{"formula": "Sc-Cu-In-Al compound Sc₃CuIn₂Al₃", "sg": "P6̄2m", "xc": "DFT-HSE06", "remark": "doubtful: it includes the strain energy of another functional's geometry", "formation energy [eV per atom]": -0.46}
{"formula": "AgAsO3", "sg": "C2/m", "xc": "DFT-HSE06", "theoretical band gap [eV]": 2.06}
{"formula": "V-Cu compound VCu", "sg": "P2₁/m", "xc": "DFT-r2SCAN", "remark": "doubtful", "mean Fermi velocity [10⁵ m/s]": 3.052}
{"formula": "RbK₄CuO₂Se", "sg": "P4/mmm", "xc": "DFT-r2SCAN", "remark": "without LO-TO splitting", "highest zone-center phonon frequency [cm⁻¹]": 639}